DFT results

crystal; symmetry; method; a [Å]; lab value
praseodymium hexaboride; Pm3̄m, No. 221; LAK; 4.156; a = 4.129 Å (CaB6 type)